Calculated properties

LDA gives a Cd dopant on an In site in ScZr₉In₂ [P4/mmm] (substituted fraction x = 1/8) (remark: doubtful: it includes the strain energy of another functional's geometry) a substitutional energy of 0.65 eV.
GGA-PBEsol gives a Zr dopant on a Sc site (site 2 of 3) in Sc₅Ru₄Rh [P4/mmm] (substituted fraction x = 1/20) a substitutional energy of -0.61 eV.
PET-MAD-S 1.6+D3(BJ) (machine-learned potential) gives In substituting for Cd (site 3 of 4) in MgCd4Zn3S8 [Pm] (1 in 8) a substitutional energy of 0.45 eV.
GGA-PBEsol gives Ag substituting for Pd (13-fold site) in Pd3B [Pnma] (1 in 24) a substitutional energy of 0.69 eV.
vdW-DF-cx predicts that Ti substituting for Cr in β-Cr2N [P-31m] (1 in 18) (remark: doubtful: it includes the strain energy of another functional's geometry) has a substitutional energy of -1.56 eV.
MACE-MPA-0 (machine-learned potential) gives Cd substituting for Al in Pd2Al [Pnma] (1 in 8) a substitutional energy of 1.75 eV.
GGA-PBEsol gives a Li dopant on an Al site in chalcopyrite CuAlSe₂ (substituted fraction x = 1/8) a substitutional energy of 0.67 eV.
r²SCAN+rVV10 predicts that an Au dopant on a Sb site (5-fold site) in stibnite Sb₂S₃ [Pnma] (substituted fraction x = 1/16) has a substitutional energy of 1.87 eV.
PET-OMat-S (machine-learned potential) predicts that a Pb dopant on a Nb site in NbO [Pm-3m] (substituted fraction x = 1/12) has a substitutional energy of 3.61 eV.
rVV10 gives an As dopant on a Sb site (site 4 of 4) in Sb₄Te₃ [C2/m] (substituted fraction x = 1/24) a substitutional energy of 0.36 eV.
r²SCAN predicts that a Se dopant on an O site (site 2 of 3) in CaMg₃C₄O₁₂ [R32] (substituted fraction x = 1/24) has a substitutional energy of 5.54 eV.
r²SCAN predicts that a Hg dopant on a Ga site (8-fold site) in Zr₅Ga₄ [P6₃/mcm] (substituted fraction x = 1/16) has a substitutional energy of 1.21 eV.
r²SCAN gives Zr substituting for Nb in NbFeNi2 [I4/mmm] (1 in 9) a substitutional energy of -0.30 eV.
OFR2 predicts that Nb substituting for Ta in Ta2Pt9Al [P4/mmm] (1 in 4) (remark: doubtful: it includes the strain energy of another functional's geometry) has a substitutional energy of 0.15 eV.
GGA-PBEsol gives a Se dopant on an I site (site 2 of 3) in La₆Ge₃I₅ [P-1] (substituted fraction x = 1/10) a substitutional energy of 0.33 eV.
GGA-PBEsol gives Zr substituting for V in VCr2AlB4 [Pmmm] (1 in 4) a substitutional energy of 0.95 eV.
HSE predicts that a Bi dopant on a Cu site in rhombohedral perovskite LaCuO₃ (substituted fraction x = 1/8) (remark: doubtful: the cells may differ in a second way, such as a distortion that only some of them made, so their differences needn't come from the stated change) has a substitutional energy of -3.12 eV.
r²SCAN gives a Mn dopant on a Cu site in 2H-YCuO₂ (substituted fraction x = 1/8) a substitutional energy of -0.42 eV.
PET-OMAD-S (machine-learned potential) gives an Al dopant on a Hg site in Cd₂HgZnTe₄ [R3m] (substituted fraction x = 1/4) a substitutional energy of -0.41 eV.
r²SCAN predicts that B substituting for C in FeAg3C6N6 [P-31m] (1 in 12) (remark: doubtful: it includes the strain energy of another functional's geometry) has a substitutional energy of 1.01 eV.
r²SCAN+SOC predicts that a Sr dopant on a La site in La₂IrIn₈ [Cmmm] (substituted fraction x = 1/6) (remark: doubtful: it includes the strain energy of another functional's geometry) has a substitutional energy of 0.88 eV.
HSE predicts that a Ge dopant on an Al site (12-fold site) in Ti₆Ni₇Al₁₆ [Fm-3m] (substituted fraction x = 1/16) has a substitutional energy of 0.12 eV.
r²SCAN gives a Sr dopant on a Gd site in RbGdTe₄ [P4/nbm] (substituted fraction x = 1/4) a substitutional energy of 0.47 eV.
LDA predicts that As substituting for Bi in Sr2Ca2SbBiO [I4mm] (1 in 5) (remark: doubtful: it includes the strain energy of another functional's geometry) has a substitutional energy of -0.55 eV.
r²SCAN+SOC predicts that a La dopant on a Ba site (next to 3 O) in Ba₆IrO₂ [C2/m] (substituted fraction x = 1/18) (remark: doubtful: it includes the strain energy of another functional's geometry) has a substitutional energy of -0.72 eV.
LDA gives a Pb dopant on a Sc site in CrB-type ScSi (substituted fraction x = 1/14) (remark: doubtful: it includes the strain energy of another functional's geometry) a substitutional energy of 3.50 eV.
LAK gives Nb substituting for Sc in ScNi2 [Fd-3m] (1 in 8) (remark: doubtful: it includes the strain energy of another functional's geometry) a substitutional energy of 1.15 eV.
r²SCAN gives a Bi dopant on a Sn site in Y₂SnTe₄ [P-1] (substituted fraction x = 1/5) (remark: doubtful) a substitutional energy of 0.72 eV.
r²SCAN+D4 gives a B dopant on an O site in SrLa₂AlO [P2/m] (substituted fraction x = 1/6) a substitutional energy of 7.35 eV.
GGA-PBEsol predicts that a Sb dopant on a S site (site 1 of 3) in AgCu₂PS₄ [Pmn2₁] (substituted fraction x = 1/16) has a substitutional energy of 1.97 eV.
GGA-PBEsol gives an In dopant on a Pd site (next to 3 Al and 8 Mg) in Mg₄Pd₂GaAl [P-6m2] (substituted fraction x = 1/8) (remark: doubtful) a substitutional energy of 2.14 eV.
HSE gives Hg substituting for B in chalcopyrite CuBSe2 [I-42d] (1 in 8) (remark: doubtful: it includes the strain energy of another functional's geometry) a substitutional energy of 1.32 eV.